{"formula": "CaCdCu4O6", "sg": "Pmm2, orthorhombic", "xc": "HSE12s", "density of states within about 0.4 eV of the Fermi level [states/eV per atom]": 0.208}
{"formula": "SrPtNi", "sg": "Imma, orthorhombic", "xc": "HISS+SOC", "density of states within about 0.4 eV of the Fermi level [states/eV per atom]": 0.391}